Calculated properties

Ga<sub>5</sub>AlN<sub>6</sub> (No. 8) by PET-MAD-S 1.6 (machine-learned potential) -> formation energy -0.8 eV/atom
NaAgNiO<sub>2</sub> (No. 36) by PBE+U -> formation energy -0.9 eV/atom